{"compound": "Ti2Rh(001) surface", "space_group": "I4/mmm, No. 139", "system": "outermost layer Ti, subsurface Ti", "method": "DFT (r2SCAN)", "WF [eV]": 3.54}
{"compound": "RhH", "space_group": "Fm-3m", "system": "(111) surface, ending in H over Rh", "method": "DFT (r2SCAN)", "WF [eV]": 5.43}
{"compound": "B2 TaRu", "space_group": "Pm-3m", "system": "(110) surface, ending in TaRu over TaRu", "method": "DFT (r2SCAN)", "WF [eV]": 4.47}
{"compound": "Ca5Ag4Zn(100) surface", "space_group": "P4/mmm, No. 123", "system": "outermost layer 5 Ca, subsurface Ag4Zn", "method": "DFT (r2SCAN)", "WF [eV]": 3.08}
{"compound": "NbRh(100) surface", "space_group": "Pmma, No. 51", "system": "outermost layer NbRh, subsurface NbRh", "method": "DFT (r2SCAN)", "WF [eV]": 4.31}
{"compound": "CuAsO3(10-11) surface", "space_group": "R-3, No. 148", "system": "outermost layer Cu, subsurface O", "method": "DFT (r2SCAN)", "WF [eV]": 5.77}
{"compound": "Zr21S8(110) surface", "space_group": "I4/m, No. 87", "system": "outermost layer S, subsurface Zr", "method": "DFT (r2SCAN)", "WF [eV]": 3.87}
{"compound": "BaSr2O", "space_group": "Fd-3m", "system": "(111) surface, ending in half a plane of Sr over Ba", "method": "r²SCAN+rVV10", "WF [eV]": 2.47}
{"compound": "HfRh(111) surface", "space_group": "Pm-3m, No. 221", "system": "outermost layer half a layer of Hf, subsurface Rh", "method": "DFT (r2SCAN)", "WF [eV]": 3.44}
{"compound": "NiPt3Si4(100) surface", "space_group": "P2_1/m, No. 11", "system": "outermost layer Si, subsurface Si and Ni2Pt2", "method": "DFT (r2SCAN)", "WF [eV]": 4.98}
{"compound": "Ti3NbAl2C2(10-10) surface", "space_group": "P3m1, No. 156", "system": "outermost layer Al (out of Ti2Al), subsurface TiNb (out of TiNbAl) and 2 C", "method": "DFT (r2SCAN)", "WF [eV]": 4.16}
{"compound": "β′-MgAg(100) surface", "system": "outermost layer half a layer of Ag, subsurface Mg", "method": "DFT (r2SCAN)", "WF [eV]": 4.03}
{"compound": "Nd3CuSnS7(0001) surface", "space_group": "P6_3, No. 173", "system": "outermost layer half a layer of S, subsurface S", "method": "DFT (r2SCAN)", "WF [eV]": 5.57}
{"compound": "Y5PTe5(010) surface", "space_group": "C2/m, No. 12", "system": "outermost layer Y5PTe5, subsurface Y5PTe5", "method": "r²SCAN+rVV10", "WF [eV]": 3.50}
{"compound": "Ca5Ga2Sb6(010) surface", "space_group": "Pbam, No. 55", "system": "outermost layer Sb, subsurface Ga", "method": "r²SCAN+rVV10", "WF [eV]": 3.67}
{"compound": "La3HfBi5(0001) surface", "space_group": "P6_3/mcm, No. 193", "system": "outermost layer half a layer of HfBi2, subsurface La3Bi3", "method": "r²SCAN+rVV10", "WF [eV]": 3.73}
{"compound": "CoIrZn6", "space_group": "Pmm2", "system": "(010) surface, ending in 2 Zn over IrZn", "method": "DFT (r2SCAN)", "WF [eV]": 3.95}
{"compound": "Sr2ScGeSe5", "space_group": "Cmc21", "system": "(001) surface, ending in Sr over Se", "method": "r²SCAN+rVV10", "WF [eV]": 2.35}
{"compound": "CaCu2GaF8", "space_group": "C2/m", "system": "(110) surface, ending in Cu over F", "method": "DFT (r2SCAN)", "WF [eV]": 5.22}
{"compound": "TiTa3N4(211) surface", "space_group": "Pm-3m, No. 221", "system": "outermost layer Ta2N (out of Ta2N2), subsurface TiTaN2", "method": "DFT (r2SCAN)", "WF [eV]": 4.29}
{"compound": "Ba5Cr5O14", "space_group": "P-3m1", "system": "(0001) surface, ending in O (out of BaO2) over Cr", "method": "DFT (r2SCAN)", "WF [eV]": 5.69}
{"compound": "Nb7B6C3", "space_group": "Cmmm", "system": "(001) surface, ending in Nb2B6C over Nb5C2", "method": "DFT (r2SCAN)", "WF [eV]": 4.40}
{"compound": "Fe7Co(100) surface", "space_group": "P4/mmm, No. 123", "system": "outermost layer 4 Fe, subsurface Fe3Co", "method": "DFT (r2SCAN)", "WF [eV]": 4.87}
{"compound": "Sc2Cr4Al3C3(20-1) surface", "space_group": "C2/c, No. 15", "system": "outermost layer Cr, subsurface Cr, C and Sc", "method": "DFT (r2SCAN)", "WF [eV]": 3.71}
{"compound": "Heusler Pd2TiAl(111) surface", "space_group": "Fm-3m, No. 225", "system": "outermost layer Pd, subsurface Al", "method": "DFT (r2SCAN)", "WF [eV]": 4.01}
{"compound": "HfZrAu2Ga2", "space_group": "P-6m2", "system": "(0001) surface, ending in Au over Ga", "method": "DFT (r2SCAN)", "WF [eV]": 4.88}
{"compound": "ordered SrIn0.5Ga3.5(001) surface", "space_group": "P-4m2, No. 115", "system": "outermost layer Ga, subsurface InGa", "method": "DFT (r2SCAN)", "WF [eV]": 4.35}
{"compound": "Ba6Ru3O14", "space_group": "P3", "system": "(0001) surface, ending in 3 O over Ru", "method": "DFT (r2SCAN)", "WF [eV]": 3.27}
{"compound": "Heusler Pd2TiSn(111) surface", "space_group": "Fm-3m, No. 225", "system": "outermost layer half a layer of Sn, subsurface Pd", "method": "DFT (r2SCAN)", "WF [eV]": 4.77}
{"compound": "EuPd2Sb2(101) surface", "space_group": "P4/nmm, No. 129", "system": "outermost layer half a layer of Eu, subsurface PdSb", "method": "DFT (r2SCAN)", "WF [eV]": 3.14}
{"compound": "marcasite-type ruthenium dinitride(110) surface", "system": "outermost layer N, subsurface N", "method": "DFT (r2SCAN)", "WF [eV]": 4.99}
{"compound": "Ti8N5(100) surface", "space_group": "P-4m2, No. 115", "system": "outermost layer Ti4N3, subsurface Ti4N2", "method": "DFT (r2SCAN)", "WF [eV]": 3.04}